| formula | case | theory | remark | result |
|---|---|---|---|---|
| non-crystalline In–Ga–Zn oxide with [In]:[Ga]:[Zn] = 4:1:1 | O atom (neighbours Ga at 1.82 Å (which has 4 O), In at 2.10 Å (4 O), In at 2.14 Å (5 O); 2.39 Å from the defect) at an O vacancy (charge 0; the missing O was bonded to 2 In and 1 Ga; nearest metals Ga at 1.6 Å, In at 1.8 Å, In at 2.5 Å, In at 3.3 Å and In at 3.5 Å), 1 eV broadening, energy scale calibrated to ZnO's measured peak | r2SCAN with a full core hole | such values missed their lab check; a learned potential made the glass | onset of the O K-edge absorption (where the cross-section reaches 0.25 Mb) 531.66 eV; centroid of the O K-edge absorption (over 528 to 548 eV) 538.48 eV; peak energy of the O K-edge absorption (1st of 3 peaks) 534.3 eV; peak energy of the O K-edge absorption (2nd of 3 peaks) 537.4 eV; peak energy of the O K-edge absorption (3rd of 3 peaks) 545.5 eV |
| a-InGaO (In:Ga = 1:2) | O atom (neighbours Ga at 1.78 Å (which has 4 O), In at 1.97 Å (4 O); 2.92 Å from the defect) at an O vacancy (charge 0; the missing O was bonded to 2 In and 1 Ga; nearest metals In at 1.8 Å, Ga at 1.8 Å, In at 2.5 Å, Ga at 3.6 Å and Ga at 3.6 Å), 1 eV broadening, energy scale calibrated to ZnO's measured peak | r2SCAN with half a core hole | such values missed their lab check; a learned potential made the glass | onset of the O K-edge absorption (where the cross-section reaches 0.25 Mb) 530.24 eV; centroid of the O K-edge absorption (over 528 to 548 eV) 538.42 eV; peak energy of the O K-edge absorption (1st of 4 peaks) 531.0 eV; peak energy of the O K-edge absorption (2nd of 4 peaks) 534.6 eV; peak energy of the O K-edge absorption (3rd of 4 peaks) 538.1 eV; peak energy of the O K-edge absorption (4th of 4 peaks) 540.9 eV |
| a-InZnO (In:Zn = 5:1) | O atom (neighbours In at 2.06 Å (which has 5 O), Zn at 2.10 Å (4 O), Zn at 2.15 Å (5 O), In at 2.29 Å (5 O); 2.8 Å from the defect) at an O vacancy (charge +2; the missing O was bonded to 2 In and 1 Zn; nearest metals Zn at 2.3 Å, In at 2.5 Å, In at 2.9 Å, Zn at 3.2 Å and In at 3.2 Å), 1 eV broadening, energy scale calibrated to ZnO's measured peak | r2SCAN with half a core hole | such values missed their lab check; a learned potential made the glass | onset of the O K-edge absorption (where the cross-section reaches 0.25 Mb) 530.98 eV; centroid of the O K-edge absorption (over 528 to 548 eV) 538.30 eV; peak energy of the O K-edge absorption (1st of 4 peaks) 533.2 eV; peak energy of the O K-edge absorption (2nd of 4 peaks) 535.9 eV; peak energy of the O K-edge absorption (3rd of 4 peaks) 540.4 eV; peak energy of the O K-edge absorption (4th of 4 peaks) 545.4 eV |
| a-GaZnO (Ga:Zn = 1:1) | O atom (neighbours Ga at 1.85 Å (which has 4 O), Ga at 1.86 Å (5 O), Zn at 2.00 Å (4 O); 1.65 Å from the defect) at an O vacancy (charge +2; the missing O was bonded to 2 Ga and 1 Zn; nearest metals Zn at 1.8 Å, Ga at 2.0 Å, Ga at 2.4 Å, Ga at 3.0 Å and Zn at 3.2 Å), 1 eV broadening, energy scale calibrated to ZnO's measured peak | LAK with a full core hole on r2SCAN geometries | such values missed their lab check; a learned potential made the glass | onset of the O K-edge absorption (where the cross-section reaches 0.25 Mb) 532.35 eV; centroid of the O K-edge absorption (over 528 to 548 eV) 538.75 eV; peak energy of the O K-edge absorption (1st of 2 peaks) 533.6 eV; peak energy of the O K-edge absorption (2nd of 2 peaks) 540.1 eV |
| a-InGaO (In:Ga = 1:1) | O atom (neighbours Ga at 1.88 Å (which has 4 O), Ga at 1.95 Å (5 O), In at 2.09 Å (5 O)), defect-free, quenched sample 5, 1 eV broadening, energy scale calibrated to ZnO's measured peak | r2SCAN with half a core hole | such values missed their lab check; a learned potential made the glass | onset of the O K-edge absorption (where the cross-section reaches 0.25 Mb) 532.14 eV; centroid of the O K-edge absorption (over 528 to 548 eV) 539.11 eV; peak energy of the O K-edge absorption (1st of 3 peaks) 534.5 eV; peak energy of the O K-edge absorption (2nd of 3 peaks) 538.4 eV; peak energy of the O K-edge absorption (3rd of 3 peaks) 540.3 eV |
| non-crystalline In–Ga–Zn oxide with [In]:[Ga]:[Zn] = 2:1:3 | O atom (neighbours Ga at 1.82 Å (which has 5 O), In at 2.09 Å (5 O), In at 2.17 Å (5 O)), defect-free, quenched sample 2, 1 eV broadening, energy scale calibrated to ZnO's measured peak | LAK with a full core hole on r2SCAN geometries | such values missed their lab check; a learned potential made the glass | onset of the O K-edge absorption (where the cross-section reaches 0.25 Mb) 531.58 eV; centroid of the O K-edge absorption (over 528 to 548 eV) 538.85 eV; peak energy of the O K-edge absorption (1st of 5 peaks) 533.0 eV; peak energy of the O K-edge absorption (2nd of 5 peaks) 537.8 eV; peak energy of the O K-edge absorption (3rd of 5 peaks) 539.0 eV; peak energy of the O K-edge absorption (4th of 5 peaks) 541.6 eV |
| low-density a-InGaZnO$_{4}$ model with ρ = 4.75 g·cm⁻³ | O atom (neighbours Ga at 1.82 Å (which has 4 O), In at 2.11 Å (5 O), In at 2.11 Å (5 O)), defect-free, quenched sample 5, 1 eV broadening, energy scale calibrated to ZnO's measured peak | LAK with a full core hole on r2SCAN geometries | such values missed their lab check; a learned potential made the glass | onset of the O K-edge absorption (where the cross-section reaches 0.25 Mb) 531.89 eV; centroid of the O K-edge absorption (over 528 to 548 eV) 538.44 eV; peak energy of the O K-edge absorption (1st of 4 peaks) 533.5 eV; peak energy of the O K-edge absorption (2nd of 4 peaks) 538.5 eV; peak energy of the O K-edge absorption (3rd of 4 peaks) 541.3 eV; peak energy of the O K-edge absorption (4th of 4 peaks) 546.4 eV |
| non-crystalline In–Ga–Zn oxide with [In]:[Ga]:[Zn] = 1:3:6 | O atom (neighbours Ga at 1.96 Å (which has 4 O), Ga at 1.98 Å (4 O), Zn at 1.98 Å (4 O), Zn at 2.24 Å (4 O); 2.81 Å from the defect) at an O vacancy (charge +2; the missing O was bonded to 2 Ga and 2 Zn; nearest metals Zn at 2.1 Å, Ga at 2.5 Å, Zn at 2.5 Å, Ga at 3.3 Å and Ga at 3.3 Å), 1 eV broadening, energy scale calibrated to ZnO's measured peak | r2SCAN with a full core hole | such values missed their lab check; a learned potential made the glass; includes a lasting rearrangement of the glass | onset of the O K-edge absorption (where the cross-section reaches 0.25 Mb) 532.46 eV; centroid of the O K-edge absorption (over 528 to 548 eV) 538.49 eV; peak energy of the O K-edge absorption (1st of 3 peaks) 534.1 eV; peak energy of the O K-edge absorption (2nd of 3 peaks) 537.4 eV; peak energy of the O K-edge absorption (3rd of 3 peaks) 545.5 eV |
| amorphous Ga-Zn oxide (Ga:Zn = 2:1) | O atom (neighbours Ga at 1.87 Å (which has 4 O), Ga at 1.90 Å (4 O), Ga at 1.91 Å (4 O); 2.51 Å from the defect) at an O vacancy (charge 0; the missing O was bonded to 2 Ga and 1 Zn; nearest metals Ga at 1.6 Å, Zn at 1.8 Å, Ga at 2.3 Å, Ga at 2.5 Å and Zn at 3.4 Å), 1 eV broadening, energy scale calibrated to ZnO's measured peak | r2SCAN with a full core hole | such values missed their lab check; a learned potential made the glass | onset of the O K-edge absorption (where the cross-section reaches 0.25 Mb) 533.18 eV; centroid of the O K-edge absorption (over 528 to 548 eV) 538.57 eV; peak energy of the O K-edge absorption (1st of 2 peaks) 534.7 eV; peak energy of the O K-edge absorption (2nd of 2 peaks) 536.5 eV |
| a-InGaO (In:Ga = 3:1) | O atom (neighbours In at 2.10 Å (which has 5 O), In at 2.15 Å (6 O), In at 2.17 Å (6 O)), defect-free, quenched sample 7, 1 eV broadening, energy scale calibrated to ZnO's measured peak | LAK with a full core hole on r2SCAN geometries | such values missed their lab check; a learned potential made the glass | onset of the O K-edge absorption (where the cross-section reaches 0.25 Mb) 531.16 eV; centroid of the O K-edge absorption (over 528 to 548 eV) 538.05 eV; peak energy of the O K-edge absorption (1st of 4 peaks) 532.7 eV; peak energy of the O K-edge absorption (2nd of 4 peaks) 536.2 eV; peak energy of the O K-edge absorption (3rd of 4 peaks) 538.6 eV; peak energy of the O K-edge absorption (4th of 4 peaks) 543.0 eV |
| non-crystalline In–Ga–Zn oxide with [In]:[Ga]:[Zn] = 1:1:2 | O atom (neighbours Ga at 1.90 Å (which has 4 O), Zn at 2.20 Å (4 O), In at 2.24 Å (6 O), In at 2.25 Å (5 O)), defect-free, quenched sample 7, 1 eV broadening, energy scale calibrated to ZnO's measured peak | LAK with a full core hole on r2SCAN geometries | such values missed their lab check; a learned potential made the glass | onset of the O K-edge absorption (where the cross-section reaches 0.25 Mb) 531.99 eV; centroid of the O K-edge absorption (over 528 to 548 eV) 538.17 eV; peak energy of the O K-edge absorption (1st of 3 peaks) 533.2 eV; peak energy of the O K-edge absorption (2nd of 3 peaks) 536.8 eV; peak energy of the O K-edge absorption (3rd of 3 peaks) 542.2 eV |
| non-crystalline In–Ga–Zn oxide with [In]:[Ga]:[Zn] = 4:2:3 | O atom (neighbours Zn at 2.01 Å (which has 5 O), In at 2.15 Å (5 O), In at 2.22 Å (6 O), In at 2.24 Å (5 O)), defect-free, quenched sample 5, 1 eV broadening, energy scale calibrated to ZnO's measured peak | r2SCAN with half a core hole | such values missed their lab check; a learned potential made the glass | onset of the O K-edge absorption (where the cross-section reaches 0.25 Mb) 531.52 eV; centroid of the O K-edge absorption (over 528 to 548 eV) 538.50 eV; peak energy of the O K-edge absorption (1st of 3 peaks) 533.3 eV; peak energy of the O K-edge absorption (2nd of 3 peaks) 539.1 eV; peak energy of the O K-edge absorption (3rd of 3 peaks) 542.0 eV |